When Y substituting for La (next to 2 As, 1 P and 3 Se) in La8As3PSe4 (R-3m) (1 in 16) is calculated with hybrid DFT (HSE06), the D(E) averaged from about 0.4 eV below to about 0.4 eV above EF is 0.336 states/eV per atom.
We ran PET-OMat-S (machine-learned potential) on Ru₄Co₉Cu (P3m1, #156) and found that its GH is 104.2 GPa, its E_VRH is 265.0 GPa, its elastic stiffness c11 is 351.4 GPa, its elastic stiffness c12 is 132.9 GPa, its elastic stiffness c13 is 108.3 GPa and its elastic stiffness c33 is 345.2 GPa.